With PBE, we obtain for 2H-GaSb a bulk modulus K of 45 GPa. Experiment gives GaSb (zincblende, F-43m) a bulk modulus of 56 GPa.
Calculations on HgMn2SeTe2 (P3m1) with SevenNet-l3i5 (machine-learned potential) (remark: not the ground state) yield a bulk modulus K of 41 GPa.